First-principles data

With r²SCAN on HSE06 geometries, we obtain for a Sn–Ca defect pair (SnGa–CaGa) in beta-gallium oxide (space group #12) (charge +1, spin 1/2, on the Ga site with 6 O at a mean 2.00 Å and the Ga site with 6 O at a mean 2.00 Å, about C1 symmetry, nucleus: Ga with 4 O at 1.81 to 1.90 Å, 1.9 Å from the atom with the most spin) (remark: the isotropic part lacks core polarization; in a test radical the isotropic part was over 25% off the all-electron value) an isotropic hyperfine parameter a(⁶⁹Ga) of -74.4 MHz and an anisotropic part (A∥ − a_iso)/2 of the ⁶⁹Ga hyperfine interaction of 1.50 MHz.
With DD-PBE0 on HSE06 geometries, we obtain for a Be–Fe defect pair (Beᵢ–Fe(Ga)) in alpha-gallium nitride (charge +1, spin 2, about Cs symmetry, nucleus: Ga with 4 N at 1.92 to 1.96 Å, 2.98 Å from the atom with the most spin, mean of 2 alike) (remark: the isotropic part lacks core polarization) an isotropic hyperfine parameter a(⁶⁹Ga) of 9.77 MHz and an anisotropic part (A∥ − a_iso)/2 of the ⁶⁹Ga hyperfine interaction of 0.90 MHz.